DFT results

We ran r²SCAN on FeNi9Al2 in P4/mmm and found that its bare Drude plasma energy is 4.26 eV, its minimum Drude plasma frequency over polarization directions is 3.80 eV, its lowest plasmon frequency is 13.14 eV, its plasmonic FOM (−Re ε/Im ε) at 633 nm is 0.40, its solar absorptance αs (opaque) is 32 % and its fraction of daylight transmitted by a 10-nm-thick film is 16 %.
When AuSc2YC in #123 is calculated with r²SCAN, the bare Drude plasma energy is 2.96 eV, the minimum Drude plasma frequency over polarization directions is 2.00 eV, the lowest plasmon frequency is 12.83 eV, the solar absorptance αs (opaque) is 54 %, the fraction of daylight transmitted by a 10-nm-thick film is 32 % and the spectral width of the indefinite-permittivity range is 0.00 eV.
When Ir2TaZrSr in #119 is calculated with r²SCAN, the bare Drude plasma energy is 3.13 eV, the lowest plasmon frequency is 13.57 eV, the solar absorptance αs (opaque) is 52 %, the fraction of daylight transmitted by a 10-nm-thick film is 36 %, the spectral width of the indefinite-permittivity range is 0.00 eV and the absorptive part ε2 of the interband dielectric function averaged from 800 to 2500 nm is 27.
When SnGa6La2 in #164 is calculated with r²SCAN, the bare Drude plasma energy is 4.66 eV, the minimum Drude plasma frequency over polarization directions is 4.26 eV, the lowest plasmon frequency is 13.31 eV, the plasmonic FOM (−Re ε/Im ε) at 633 nm is 0.38, the solar absorptance αs (opaque) is 32 % and the fraction of daylight transmitted by a 10-nm-thick film is 16 %.
When Ga2IrMg8 in #12 is calculated with r²SCAN, the bare Drude plasma energy is 4.94 eV, the minimum Drude plasma frequency over polarization directions is 4.59 eV, the lowest plasmon frequency is 12.64 eV, the plasmonic FOM (−Re ε/Im ε) at 633 nm is 0.34, the solar absorptance αs (opaque) is 33 % and the fraction of daylight transmitted by a 10-nm-thick film is 16 %.
When Mo4W3 in #139 is calculated with r²SCAN, the bare Drude plasma energy is 7.53 eV, the lowest plasmon frequency is 10.79 eV, the solar absorptance αs (opaque) is 36 %, the fraction of daylight transmitted by a 10-nm-thick film is 15 %, the spectral width of the indefinite-permittivity range is 0.00 eV and the absorptive part ε2 of the interband dielectric function averaged from 800 to 2500 nm is 21.
We ran r²SCAN on Pt2LaCaP2 in #164 and found that its bare Drude plasma energy is 3.94 eV, its minimum Drude plasma frequency over polarization directions is 0.81 eV, its lowest plasmon frequency is 14.58 eV, its plasmonic FOM (−Re ε/Im ε) at 633 nm is 0.00, its solar absorptance αs (opaque) is 51 % and its fraction of daylight transmitted by a 10-nm-thick film is 49 %.
We ran r²SCAN on Zn2Au2Mg3P4 in #164 and found that its bare Drude plasma energy is 1.90 eV, its minimum Drude plasma frequency over polarization directions is 1.16 eV, its lowest plasmon frequency is 17.05 eV, its solar absorptance αs (opaque) is 61 %, its fraction of daylight transmitted by a 10-nm-thick film is 33 % and its spectral width of the indefinite-permittivity range is 0.00 eV.
When V5GeB2 in #140 is calculated with r²SCAN, the bare Drude plasma energy is 2.93 eV, the minimum Drude plasma frequency over polarization directions is 2.85 eV, the lowest plasmon frequency is 21.61 eV, the solar absorptance αs (opaque) is 44 %, the fraction of daylight transmitted by a 10-nm-thick film is 23 % and the spectral width of the indefinite-permittivity range is 0.00 eV.
We ran r²SCAN on PrNi2Ge2 in I4/mmm and found that its bare Drude plasma energy is 4.78 eV, its minimum Drude plasma frequency over polarization directions is 4.37 eV, its lowest plasmon frequency is 16.01 eV, its solar absorptance αs (opaque) is 47 %, its fraction of daylight transmitted by a 10-nm-thick film is 40 % and its spectral width of the indefinite-permittivity range is 0.00 eV.
We ran r²SCAN on Ga6Rh5Ni in #12 and found that its bare Drude plasma energy is 4.74 eV, its minimum Drude plasma frequency over polarization directions is 4.13 eV, its lowest plasmon frequency is 19.14 eV, its solar absorptance αs (opaque) is 44 %, its fraction of daylight transmitted by a 10-nm-thick film is 31 % and its spectral width of the indefinite-permittivity range is 0.00 eV.
When AlTcTh in #62 is calculated with r²SCAN, the bare Drude plasma energy is 2.30 eV, the minimum Drude plasma frequency over polarization directions is 1.88 eV, the lowest plasmon frequency is 15.92 eV, the solar absorptance αs (opaque) is 43 %, the fraction of daylight transmitted by a 10-nm-thick film is 15 % and the spectral width of the indefinite-permittivity range is 0.00 eV.
When AuCuMgLa in #216 is calculated with r²SCAN, the bare Drude plasma energy is 5.06 eV, the lowest plasmon frequency is 11.84 eV, the plasmonic FOM (−Re ε/Im ε) at 633 nm is 0.61, the solar absorptance αs (opaque) is 37 %, the fraction of daylight transmitted by a 10-nm-thick film is 37 % and the absorptive part ε2 of the interband dielectric function averaged from 800 to 2500 nm is 28.
We ran r²SCAN on In2Hf in #65 and found that its bare Drude plasma energy is 3.93 eV, its minimum Drude plasma frequency over polarization directions is 3.20 eV, its lowest plasmon frequency is 13.11 eV, its solar absorptance αs (opaque) is 41 %, its fraction of daylight transmitted by a 10-nm-thick film is 16 % and its spectral width of the indefinite-permittivity range is 0.00 eV.
We ran r²SCAN on In8AgLi2 in #123 and found that its bare Drude plasma energy is 6.95 eV, its minimum Drude plasma frequency over polarization directions is 6.70 eV, its lowest plasmon frequency is 11.06 eV, its plasmonic FOM (−Re ε/Im ε) at 633 nm is 1.7, its solar absorptance αs (opaque) is 16 % and its fraction of daylight transmitted by a 10-nm-thick film is 18 %.
We ran r²SCAN on SnPt4Y2Ge3 in #115 and found that its bare Drude plasma energy is 4.65 eV, its minimum Drude plasma frequency over polarization directions is 4.54 eV, its lowest plasmon frequency is 15.64 eV, its plasmonic FOM (−Re ε/Im ε) at 633 nm is 0.28, its solar absorptance αs (opaque) is 45 % and its fraction of daylight transmitted by a 10-nm-thick film is 35 %.